Simulation summary

DFT-HSE06 run on orthorhombic CsCuSe3Zr [Cmcm] finished: calculated E_g = 1.0 eV
DFT-HSE06 run on triclinic AsHf2NaS3 [P-1] finished: calculated E_g = 1.2 eV
DFT-r2SCAN run on tetragonal K3P4Ru4 [I4/mmm] finished: calculated E_g = 0.0 eV
r²SCAN+U+rVV10 run on Mn4NCl5 [C222] finished: calculated E_g = 2.8 eV